Simulation summary

a free-standing (100) film of 4 cation layers cut from rutile (P42/mnm) GeO2, bare / r2SCAN+rVV10 (remark: not checked against measurements) / surface stress along the 2.88 Å cell edge (tensile positive) 6.04 N/m / surface stress perpendicular to the 2.88 Å cell edge (tensile positive) -0.83 N/m / magnitude of the surface shear stress along the 2.88 Å cell edge 0.00 N/m